{"formula": "aqueous acid–base equilibrium [AsCl(OH)2] ⇌ H⁺ + [AsOCl(OH)]⁻", "xc": "ωB97M-V/SMD//B3LYP-D4 with no outer waters and a literature proton hydration energy", "remark": "this method missed its lab check; the method's mean absolute error on like measurements is 4.1 log units", "pKa value at 25 °C": 7.7, "standard reaction Gibbs energy at 25 °C [kJ mol⁻¹]": 43.9}
{"formula": "the aqueous equilibrium [Ga(C2H4NO2)(H2O)4]²⁺ ⇌ [Ga(C2H4NO2)(OH)(H2O)3]⁺ + H⁺", "case": "ligand, in any protonation state: glycinate", "xc": "PBE0-D3(BJ)/SMD//B3LYP-D4 with 12 explicit outer waters", "remark": "the same calculation in ωB97M-V/SMD missed its lab check; the method's mean absolute error on like measurements is 2.2 log units", "pKa value at 25 °C": 0.5}
{"formula": "aqueous acid–base equilibrium [Pt(OH)4(H2O)2] ⇌ H⁺ + [Pt(OH)5(H2O)]⁻", "xc": "ωB97M-V/C-PCM//B3LYP-D4 with no outer waters and a literature proton hydration energy", "remark": "the same calculation in ωB97M-V/SMD missed its lab check", "pKa value at 25 °C": 4.5}
{"formula": "acid dissociation [Cu(C3H4N2)(H2O)2]⁺(aq) ⇌ [Cu(C3H4N2)(OH)](aq) + H2O + H⁺(aq)", "case": "ligand, in any protonation state: imidazole", "xc": "ωB97M-V/SMD//B3LYP-D4 with 12 explicit outer waters plus a DLPNO-CCSD(T) correction found without them", "remark": "the same calculation in ωB97M-V/SMD missed its lab check; the method's mean absolute error on like measurements is 1.9 log units; a structure keeps a stray imaginary mode", "pKa value at 25 °C": 6.9}
{"formula": "aqueous deprotonation reaction [Co(C2H7O7P2)(H2O)4]⁺ → [Co(C2H6O7P2)(H2O)4] + H⁺", "case": "ligand, in any protonation state: 1-hydroxyethane-1,1-diphosphonate", "xc": "r2SCAN-D4/SMD//B3LYP-D4 with 12 explicit outer waters", "remark": "the same calculation in ωB97M-V/SMD missed its lab check; the method's mean absolute error on like measurements is 2.6 log units", "pKa value at 25 °C": -1.8}
{"formula": "acid dissociation [Si(C6H5O2)2(OH)2] ⇌ [Si(C6H4O2)2(OH)]⁻ + H2O + H⁺ in aqueous solution", "case": "ligand, in any protonation state: catecholate", "xc": "r2SCAN-D4/SMD//B3LYP-D4 with no outer waters and a literature proton hydration energy", "remark": "the same calculation in ωB97M-V/SMD missed its lab check; the method's mean absolute error on like measurements is 4.0 log units", "pKa value at 25 °C": -2.9}
{"formula": "loss of H⁺ from [Pd(H2O)4]²⁺ to form [Pd(OH)(H2O)3]⁺ in aqueous solution", "xc": "DLPNO-CCSD(T)/CBS//B3LYP-D4 plus ωB97M-V/SMD solvation with no outer waters and a literature proton hydration energy", "remark": "the same calculation in ωB97M-V/SMD missed its lab check; the method's mean absolute error on like measurements is 4.4 log units", "pKa value at 25 °C": -2.2}
{"formula": "the aqueous equilibrium [In(NH3)3(H2O)3]³⁺ ⇌ [In(NH3)3(OH)(H2O)2]²⁺ + H⁺", "xc": "PBE0-D3(BJ)/SMD//B3LYP-D4 with 12 explicit outer waters", "remark": "the same calculation in ωB97M-V/SMD missed its lab check; the method's mean absolute error on like measurements is 2.2 log units", "pKa value at 25 °C": 2.7}
{"formula": "aqueous deprotonation reaction [Ni(H3SiO4)(H2O)5]⁺ → [Ni(H3SiO4)(OH)(H2O)4] + H⁺", "case": "ligand, in any protonation state: silicate", "xc": "r2SCAN-D4/SMD//B3LYP-D4 with no outer waters and a literature proton hydration energy", "remark": "the same calculation in ωB97M-V/SMD missed its lab check; the method's mean absolute error on like measurements is 4.0 log units", "pKa value at 25 °C": 9.7}
{"formula": "H⁺ release by C5H10NO4⁺ in water to form its conjugate base C5H9NO4", "case": "ligand, in any protonation state: L-glutamate", "xc": "r2SCAN-D4/SMD//B3LYP-D4 with 12 explicit outer waters", "remark": "the method's mean absolute error on like measurements is 2.0 log units", "pKa value at 25 °C": 0.5}
{"formula": "aqueous acid–base equilibrium [MoO2(C2O4)(H2O)2] ⇌ H⁺ + [MoO2(C2O4)(OH)(H2O)]⁻", "case": "ligand, in any protonation state: oxalate", "xc": "ωB97M-V/SMD//B3LYP-D4 with no outer waters and a literature proton hydration energy", "remark": "this method missed its lab check; the method's mean absolute error on like measurements is 4.1 log units", "pKa value at 25 °C": -8.4, "standard reaction Gibbs energy at 25 °C [kJ mol⁻¹]": -47.9}
{"formula": "H⁺ release by NH3OH⁺ in water to form its conjugate base NH2OH", "case": "ligand, in any protonation state: hydroxylamine", "xc": "DLPNO-CCSD(T)/CBS//B3LYP-D4 plus ωB97M-V/SMD solvation with no outer waters and a literature proton hydration energy", "remark": "the same calculation in ωB97M-V/SMD missed its lab check; the method's mean absolute error on like measurements is 3.2 log units", "pKa value at 25 °C": 1.6}